{"compound": "Ti3NbC2N2", "space_group": "R3m", "system": "S substituting for C (next to 6 Ti), 1 in 8", "method": "DFT (PBEsol)", "density of states within about 0.4 eV of the Fermi level [states/eV per atom]": 0.358}
{"compound": "Sr3Ti2O6", "space_group": "#139", "system": "(101) facet, 11.5 Å film", "method": "r2SCAN meta-GGA", "mean distance to the nearest neighbour [Å]": 2.087, "distance between the film's outermost nuclei [Å]": 11.05, "shortest distance between two atoms [Å]": 1.785}
{"compound": "IrNi3", "space_group": "#123", "system": "In_Ir, 1 in 8", "method": "PBEsol+DMFT", "largest lasting moment of a d shell in the paramagnet [μB]": 0.374, "largest instantaneous moment of a d shell [μB]": 1.053}
{"compound": "Co4Pt5Zn", "space_group": "P4/mmm", "method": "DFT (PBEsol)", "magnetic moment [μB/atom]": 0.92}
{"compound": "YPdGa2Al4", "space_group": "#123", "method": "HSE12s", "density of states within about 0.4 eV of the Fermi level [states/eV per atom]": 0.177}
{"compound": "Ni4AuAl3", "space_group": "P4/mmm", "method": "HSE12s", "density of states within about 0.4 eV of the Fermi level [states/eV per atom]": 0.346}
{"compound": "CaMg2S3", "space_group": "#164", "system": "(10-10) facet, 9.8 Å film", "method": "HSE06 hybrid DFT", "mean distance to the nearest neighbour [Å]": 2.445, "distance between the film's outermost nuclei [Å]": 8.778, "shortest distance between two atoms [Å]": 2.301}
{"compound": "TiPd2", "space_group": "#139", "method": "MS-B86bl", "density of states within about 0.4 eV of the Fermi level [states/eV per atom]": 0.622}